We ran r²SCAN on BaSrCaWO6 (I-4, tetragonal) (remark: doubtful: the cell and its end members may not have kept one structure) and found that its energy of mixing from Ba2CaWO6 and Sr2CaWO6 in the I4/m structure is 5.520 meV/atom.